Cd4SnS5 [I4/mmm], (110) surface, 10.9 Å film by r²SCAN+SOC => E_vac − E_CBM 4.27 eV
Cs2K2HgSb2(11-20) surface [R-3m, rhombohedral], 6.1 Å thin film by DFT-PBEsol => E_vac − E_CBM 1.63 eV